Simulation summary

formula  symmetry  functional  result
O3 Sn1 Zn1  No. 12  DFT (PBEsol)  electron effective mass m* 0.26 m_0
Pb6SnTe7  R-3  DFT (PBEsol)  calculated density 8.080 g/cm³; mean nearest-neighbor separation 3.187 Å; a-axis lattice constant 12.02 Å; unit-cell parameter c 11.12 Å; ⟨d⟩ from the Te site to its 6 NNs 3.211 Å